Calculated properties

1. LiMnRuBr6 [P312, trigonal]: r2SCAN+U+rVV10 volume 24.0 A^3/atom
2. USb2O6 [Cmc21]: r2SCAN+rVV10 mass density 6.83 g/cm³, signed distance to the hull of all other phases (positive above) 46 meV per atom, crystal binding energy relative to isolated atoms 5.44 eV atom⁻¹